compound & space group & system & theory & remark & result \\
\hline
tetragonal strontium titanium oxide & I4/mcm & Ag-on-Ti substitution, charge 0, spin 1/2, about C1 symmetry, nucleus: O with 1 Ti at 1.87 Å, 1 Ag at 2.10 Å and 3 Sr at 2.57 to 2.78 Å, 2.1 Å from the atom with the most spin & r²SCAN on HSE06 geometries & this charge is never the stable one; some of the distortion may be the host's own; in a test radical the isotropic part was over 25% off the all-electron value & ¹⁷O A$_{iso}$ -88.2 MHz; anisotropic part b of the ¹⁷O hyperfine interaction (A∥ = a$_{iso}$ + 2b) -33.3 MHz \\
the aqueous cleavage of the Ge-Ge bond of Ge(OH)-Ge at a corner of a ten-atom cage cut from germanium and capped with H, as on a (111) face (a cluster model of germanium) by OH⁻ & - & 3 further explicit waters, etchant at 1 mol/L, direct path with no adduct & ωB97M-V/C-PCM//B3LYP-D4 & this method missed its lab check & Gibbs free energy of association of the separated reactants into the reactant complex at 25 °C 9.9 kJ/mol; Gibbs free energy of the intermediate (bond cleaved, new group on the central atom) relative to the separated reactants at 25 °C 37.4 kJ/mol; ΔG of TS2 vs. separated reactants (H transfer, 25 °C) 80.5 kJ/mol; G(product complex) − G(separated reactants) at 25 °C 34.9 kJ/mol \\
CH$_{2}$CH$_{2}$CO* on Ir(100) & - & - & rev-vdW-DF2 & - & shortest adsorbate-to-substrate C–Ir bond distance 1.98 angstrom; shortest adsorbate-to-substrate O–Ir bond distance 2.15 angstrom; intra-adsorbate C–H bond length 1.10 angstrom; maximum C–C bond distance in the adsorbate 1.55 angstrom; intra-adsorbate C–O bond length 1.26 angstrom \\
reaction Si2Cl6* → 2 SiCl3* on Si-terminated tetragonal MoSi2(112) precovered with 1.8 C6H6 per nm² & - & slab cell with a surface area of 1.65 nm² & RPBE//rev-vdW-DF2 & only an estimate, as no saddle converged; further bonds break past the saddle; the reactant is unbound in this method, so this means little & forward activation barrier from the adsorbed reactant 2.15 eV \\
Sn in place of one Ti atom 0.2 Å below the Si/Ti-terminated Ti5Si3(0001) surface & - & - & r²SCAN+rVV10 on rescaled rev-vdW-DF2 geometries & the same calculation in rev-vdW-DF2 missed its lab check on pure metals; the slab may have a lower magnetic state & Sn-for-Ti substitution energy vs. α-Sn(s) and Ti(s) 0.18 eV; solute segregation energy (zero at the corresponding site 5.1 Å deep, negative where this site is more stable) -2.05 eV \\
indium gallium zinc oxide & R3m & Co-on-Zn substitution, ordered host, defect charge +1, spin moment 4 μ$_{B}$ per defect, carrier scattering of phonons omitted, defect density 1E20/cm³, 300 K, single-mode RTA & HSE06 (partly with r²SCAN force constants) + T-matrix and Boltzmann transport & the same calculation in r2SCAN missed its lab check on dopants that give free carriers; the defect's scattering is probably a little low; leaves out scattering by the defect's spin or reorientation; the change in the bonds probably reaches beyond the atoms calculated; the real, disordered material conducts heat much less well & cut-off frequency below which phonon modes account for 50% of the lattice heat conduction 1.7 THz; MFP below which phonons contribute 50% of the lattice thermal conductivity 180 nm \\
rutile stannic oxide & P4$_{2}$/mnm & defect pair of a Sb-on-Sn substitution and a Sn vacancy defect, charge -2, spin 1/2, about C1 symmetry, nucleus: Sn with 6 O at 2.04 to 2.09 Å, 3.98 Å from the atom with the most spin & DD-PBE0 on HSE06 geometries & not fully relaxed; the isotropic part lacks core polarization & Fermi contact term of the ¹¹⁹Sn hyperfine interaction 20.5 MHz; A$_{dip}$(¹¹⁹Sn) (A∥ = A$_{iso}$ + 2A_dip) -0.33 MHz \\
La on Al's site in a stack of amorphous Al2O3 between TiN(001) electrodes with 5.2 more O per nm² & - & 6.3 Å from the electrode's outer plane at interface 1, in the amorphous Al2O3, at a site bonded to 6 O, 8.6×10¹³ per cm² & hybrid DFT (HSE06) & one site in one model; includes a wider rearrangement of the stack; a hybrid's energy for a metal is a doubtful reference; not checked against measurements & formation energy at the electrode's Fermi level (against double hcp La and fcc Al) 1.67 eV \\
elementary step AlH(CH$_{3}$)$_{2}$F* → AlH(CH$_{3}$)F* + CH$_{3}$* on RuAl(110) with mixed Al/Ru termination & - & - & optB88-vdW//rev-vdW-DF2 & this method puts whole depositions too far uphill & Δ$_{r}$E for separately adsorbed species -0.83 eV \\
reaction Ni(iPr-dad)2* → Ni(iPr-dad)* + iPr-dad* on Al-terminated Ni2Al3(10-11) & - & iPr-dad: 1,4-diisopropyl-1,4-diazabutadiene & r²SCAN+rVV10//rev-vdW-DF2 & the same calculation in rev-vdW-DF2 missed its lab check; may include the slab's own magnetism; the path may rise further; only an estimate, as no saddle converged & forward activation barrier from the adsorbed reactant 0.95 eV; energy of the activated complex relative to the reactant in the gas phase -1.73 eV \\
magnesia & - & Co-on-Mg substitution, q = +2, S = 1/2, approximately D$_{3d}$ symmetry & PBEsol on HSE06 geometries & a mean over unlike nuclei or directions; another electronic state than HSE06's & N↑ − N↓ summed over all Co atoms 0.81 electrons; N↑ − N↓ summed over all Mg atoms 0.01 electrons; N↑ − N↓ summed over all O atoms 0.18 electrons \\
cubic dysprosium(III) oxide & - & Ti interstitial, under the most favourable growth conditions for the dopant, Δμ_Ti = 0 eV relative to the elemental phase & r²SCAN with HSE06 band edges & a lower state may be missing; an unsure finite-size correction; the guest's 4f shell is frozen; not checked against measurements & E$_{f}$(q = +4, E$_{F}$ = E$_{VBM}$) -10.80 eV; E$_{f}$(q = +3, E$_{F}$ = E$_{VBM}$) -8.21 eV; formation energy (E$_{F}$ = E$_{g}$/2) -0.04 eV \\
reaction Ru(MeCp)2* → Ru(MeCp)* + (MeCp)* on Ru(0001) precovered with 1.3 (MeCp) per nm² & - & slab cell with a surface area of 1.59 nm² & optB88-vdW//rev-vdW-DF2 & the same calculation in rev-vdW-DF2 missed its lab check on clean surfaces' barriers; DFT didn't follow the whole path & forward activation barrier from the adsorbed reactant 1.47 eV; energy of the activated complex relative to the reactant in the gas phase 0.45 eV \\
the reaction Mo(CH2CHCH2)Cp(CO)2* → Mo(cyclo[CCHCHCHCH])(CH2CHCH2)(CO)2* + H* on Mo(321) precovered with 10.8 NH per nm² & - & 1.67 nm² cell & harmonic transition-state theory on r²SCAN+rVV10//rev-vdW-DF2 & the same calculation in rev-vdW-DF2 missed its lab check on clean surfaces' barriers; an adsorbed state may be short-lived; it may split as it lands; the barrier may be far too high, as the top wasn't joined to the reactant; no saddle, as the path falls straight to the products; may be too fast, as any rise to the separated fragments isn't counted & base-10 logarithm of the forward reaction rate constant in s⁻¹ at 200 °C 6.6; base-10 logarithm of the forward reaction rate constant in s⁻¹ at 300 °C 7.4; base-10 logarithm of the forward reaction rate constant in s⁻¹ at 400 °C 8.0 \\
an extra Ga atom in amorphous Al3O3N & - & charge +2, mean over cells' lowest sites & DFT (r2SCAN) & this method missed its lab check; a learned potential made the glass & minimum interatomic distance to Ga 1.92 angstrom \\
gallium(III) phosphide & - & antisite Ga on the P sublattice, μ$_{tot}$(q = 0) = 2 μB, μ$_{tot}$(q = -1) = 1 μB & DFT (r2SCAN) & the spin is unsure; from an extrapolated curve; such barriers missed their lab check, and real ones can be far lower & E$_{b}$,n (classical, CC diagram, q = 0 before capture) 0.89 eV; classical hole-capture energy barrier from the crossing of the configuration-coordinate curves, initial charge -1 0.26 eV \\